Simulation summary

* In2Al5GaTe2Se2S4 [Cm]: HSE06+D3 ΔE_mix vs. Cm In2Al5GaTe4S4 and Cm In2Al5GaSe4S4 -0.450 meV/atom
* ordered In0.25Al0.625Ga0.125Te0.375Se0.125S0.5 [Cm]: TM (remark: doubtful: it includes the strain energy of another functional's geometry) ΔE_mix vs. Cm In2Al5GaTe4S4 and Cm In2Al5GaSe4S4 5.256 meV/atom